Calculated properties

GLLB-SC run on YAuOS (No. 67), +2% biaxial strain parallel to (001) finished: directionally averaged hole effective mass (harmonic mean) = 0.403 m_0
GLLB-SC run on SrS3 (No. 41), +1.2% biaxial strain parallel to (001) finished: conduction-band effective mass = 0.86 m_0
HSE06 run on Y6In3O2 (No. 139) finished: incompressibility = 68 GPa
r2SCAN run on Ba3CaTe2Se2 (No. 44) finished: formation energy from the elements = -2.15 eV atom⁻¹
r2SCAN run on Fe2Cu4SeS3 (No. 8) finished: density of electronic states g(E) within roughly 0.2 eV on either side of the Fermi level = 0.429 states/eV per atom
PBEsol run on ZrPt2Ni (No. 139) (remark: without LO-TO splitting) finished: highest optical phonon frequency at Γ = 204 cm⁻¹
MS1 run on PoCl2 (P4/mmm), started as P4/mmm finished: density of electronic states g(E) within roughly 0.2 eV on either side of the Fermi level = 0.494 states/eV per atom, Fermi velocity averaged over the Fermi surface = 8.304 10⁵ m/s
DD-r2SCANH run on ScAl6BN8 (P3m1) finished: theoretical band gap Eg = 4.78 eV
vdW-DF2 run on Zn4Be3Se3Te4 (No. 160) (remark: doubtful: it includes the strain energy of another functional's geometry) finished: formation energy from the elements = -0.52 eV atom⁻¹
r2SCAN run on WAlO4 (C2/m), +3% biaxial strain in the (100) plane (remark: doubtful) finished: directionally averaged hole effective mass (harmonic mean) = 5.448 m_0
LDA run on Ba2LaTaO6 (No. 12) finished: theoretical band gap Eg = 3.54 eV
PBEsol run on CaInVF6 (No. 149) finished: density of electronic states g(E) within roughly 0.2 eV on either side of the Fermi level = 0.904 states/eV per atom, spin polarization near the Fermi level = 100 %, maximum local spin moment = 1.855 μB
optB88-vdW run on PtNi3Si4 (No. 36), [100]–[010] shear strain: +0.75% finished: density of electronic states g(E) within roughly 0.4 eV on either side of the Fermi level = 0.294 states/eV per atom
LDA run on TaNbWRu3 (No. 99) finished: theoretical band gap Eg = 0.00 eV
PBEsol run on BaTiP2 (No. 129) finished: theoretical band gap Eg = 0.00 eV
HSE06+D3(BJ) run on Zr2TiTaS8 (No. 164) finished: density of electronic states g(E) within roughly 0.4 eV on either side of the Fermi level = 0.226 states/eV per atom